Simulation summary

At the r²SCAN+SOC level, Na5TaO5 (space group C2/c) shows a spin-orbit-induced spin splitting in the valence band of 0.00 meV, a linear spin-splitting coefficient for holes of 0.00 eV Å, a magnitude of the conduction-band spin splitting of 0.00 meV and a spin-splitting coefficient αCB of 0.00 eV Å.
According to DFT-r2SCAN, SrMg2Pt (space group Cmcm) has a computed fundamental gap including spin–orbit effects of 0.00 eV.
According to r²SCAN shifted to the HSE06 gap, La2CdPtO6 (space group P21/c) has a refractive index at 589 nm at 52° to the c axis of 2.29, a refractive index at 589 nm in a direction 17° from the a axis of 2.33 and a refractive index along the b axis at 589 nm of 2.35.
According to r²SCAN+rVV10, Bi4Te3S3 (space group R3m) has an average atomic basin volume of bismuth from Bader analysis of 24.6 Å^3, an average atomic basin volume of tellurium from Bader analysis of 40.0 Å^3 and an average atomic basin volume of sulfur from Bader analysis of 28.2 Å^3.
At the r²SCAN+U+rVV10 level, Mn2PdCl8 (space group C2/m) shows a Mn 3d orbital occupancy per atom of 5.1, a normalized first moment of the occupied Mn 3d projected density of states about the VBM of -3.68 eV, a Pd 4d orbital occupancy per atom of 8.7, a normalized first moment of the occupied Pd 4d projected density of states about the VBM of -1.54 eV, a Cl 3p orbital occupancy per atom of 5.4 and a normalized first moment of the occupied Cl 3p projected density of states about the VBM of -2.33 eV.
At the DFT-HSE06 level, Ba2PtSi (space group R3m) shows a computed bandgap of 0.00 eV.
At the DFT-r2SCAN level, Cr2Co21B6 (space group Fm-3m) shows a local magnetic moment on Cr of -2.50 μ_B and a local magnetic moment on B of -0.08 μ_B.
At the r²SCAN+rVV10 level, CsHBrF (space group Pm) shows a magnitude of the H quadrupole coupling constant of 0.181 MHz, a max. NQR freq. (H) of 0.136 MHz, a principal EFG component Vzz at the Br site of 11.3 ×10²¹ V/m², an electric field gradient asymmetry η at the bromine nucleus of 0.00, a magnitude of the Br quadrupole coupling constant of 84.3 MHz and a max. NQR freq. (Br) of 42.1 MHz.
At the DFT-HSE06 level, Cs3LiCo2Br8 (space group P-3m1) shows a computed bandgap of 4.06 eV.
According to r²SCAN+rVV10, C9H10F6O5 (space group P21) has a me* of 11.00 m_e.
According to DFT-r2SCAN, Mg3HfZr (space group P63mc) has a mean net atomic charge of Mg from Bader analysis of 0.97 e, a mean net atomic charge of Hf from Bader analysis of -1.41 e and a mean net atomic charge of Zr from Bader analysis of -1.49 e.
According to r²SCAN+rVV10, NaPbAuS2 (space group P2/c) has a Pb 6s orbital occupancy per atom of 2.0, a normalized first moment of the occupied Pb 6s projected density of states about the VBM of -7.29 eV, a Pb 6p orbital occupancy per atom of 1.5, an Au 5d orbital occupancy per atom of 9.5, a normalized first moment of the occupied Au 5d projected density of states about the VBM of -3.94 eV and a S 3p orbital occupancy per atom of 4.8.
At the DFT-HSE06 level, C16H22Cl2N2O6PdS2 (space group P-1) shows a computed bandgap of 3.74 eV.
According to r²SCAN+rVV10, (XeF2)(N2O4) (space group P-1) has a pressure derivative of the band gap of -121 meV/GPa, a computed ∂Eg/∂(ln V) of 1.69 eV, a computed derivative of the smallest direct gap with respect to ln V of 0.65 eV and a bulk modulus (K) of 13.9 GPa.
According to DFT-r2SCAN, La2Fe2Si2B (space group C2/m) has a largest local spin moment inside an integration sphere of 1.37 μ_B.
At the DFT-r2SCAN level, Ta3Mo (space group Immm) shows a formation enthalpy of -0.12 eV/atom.
At the r²SCAN+rVV10 shifted to the HSE06 gap level, Pb3Pa2Se8 (space group C2/m) shows a refractive index at 589 nm for light polarized nearly perpendicular to the ab plane of 2.96, a refractive index along the b axis at 589 nm of 3.44 and a refractive index at 589 nm in a direction 6° from the a axis of 3.88.
According to DFT-r2SCAN, Zr4PdGa (space group I422) has a computed bandgap of 0.00 eV.
According to DFT-r2SCAN, SrLaON (space group P4/mmm) has a magnitude of the La quadrupole coupling constant of 73.1 MHz, a max. NQR freq. (La) of 15.7 MHz, a principal EFG component Vzz at the O site of 0.24 ×10²¹ V/m², an electric field gradient asymmetry η at the oxygen nucleus of 0.00, a magnitude of the O quadrupole coupling constant of 0.148 MHz and a max. NQR freq. (O) of 0.044 MHz.
According to r²SCAN+rVV10, La2BiSbTe2 (space group P-4m2) has a nearest-neighbour Bi–Sb distance of 3.14 Å and a nearest-neighbour La–Te distance of 3.26 Å.
According to r²SCAN+U, MgV2O4 (space group Pbcm) has a nearest-neighbour V–O distance of 1.95 Å and a nearest-neighbour Mg–O distance of 2.05 Å.
At the r²SCAN+rVV10 level, LiMnIn4Se8 (space group R3m) shows a local magnetic moment on Mn of 3.97 μ_B.
According to DFT-r2SCAN, Y3GaSi3 (space group Imm2) has a volume of 21.0 A^3/atom.
At the DFT-r2SCAN level, MgPt4In3 (space group I4/mmm) shows an ε1 at 633 nm of -10 and an imaginary part of the relative permittivity at 633 nm of 11.
According to r²SCAN+U+rVV10, CsCdMnCl5 (space group C2/c) has a principal EFG component Vzz at the Cs site of 6.56 ×10²¹ V/m², an electric field gradient asymmetry η at the cesium nucleus of 0.35, a magnitude of the Cs quadrupole coupling constant of 0.544 MHz, a max. NQR freq. (Cs) of 0.115 MHz, a principal EFG component Vzz at the Cd site of -9.03 ×10²¹ V/m² and an electric field gradient asymmetry η at the cadmium nucleus of 0.64.
At the DFT-r2SCAN level, Mg2Au3Bi (space group P4/mmm) shows a L* (CIELAB colour) of 86, an a* of 4, a b* value of -3 and a CIE 1976 a,b chroma of 5.
At the r²SCAN shifted to the HSE06 gap level, Li2InGaO4 (space group P2/m) shows a direct absorption onset at α = 1 μm⁻¹ of 5.00 eV, a computed absorption threshold measured from the band-gap energy of 0.45 eV, a direct absorption onset at α = 10 μm⁻¹ of 5.49 eV, a direct absorption coefficient at 589 nm of 0.00 per μm and an ideal solar cell efficiency η (thickness L = 0.5 μm, direct absorption) of 0.0 %.
According to r²SCAN+rVV10, AgSnSiSe4 (space group I-4) has a N(EF) with SOC of 0.47 per eV per atom.
At the DFT-r2SCAN level, BaPd12Si6 (space group R-3m) shows an unscreened plasma frequency of 3.11 eV, an rms Fermi velocity ⟨v_F²⟩^(1/2) of 3.61 ×10⁵ m/s, a product of resistivity and mean free path of 19.8 ×10⁻¹⁶ Ω m², a smallest intraband plasma frequency of 2.95 eV, a plasma frequency along the direction where it is highest of 3.40 eV and a resistivity–mean free path product along the best axis of 17.4 ×10⁻¹⁶ Ω m².
According to r²SCAN+rVV10, NaSr2CeS4 (space group P2/m) has a principal EFG component Vzz at the Na site of 0.118 ×10²¹ V/m², an electric field gradient asymmetry η at the sodium nucleus of 0.45, a magnitude of the Na quadrupole coupling constant of 0.296 MHz and a max. NQR freq. (Na) of 0.153 MHz.
According to DFT-r2SCAN, Y4Pd (space group I-42d) has an Y 4d orbital occupancy per atom of 2.0, an yttrium 4d band centre (filled states only, Fermi level at zero) of -1.21 eV, a Pd 4d orbital occupancy per atom of 9.2 and a palladium 4d band centre (filled states only, Fermi level at zero) of -3.95 eV.
At the DFT-r2SCAN level, ScZn2 (space group P63/mmc) shows a spectral width of the hyperbolic regime of 0.00 eV and an average interband ε₂ between 800 and 2500 nm of 43.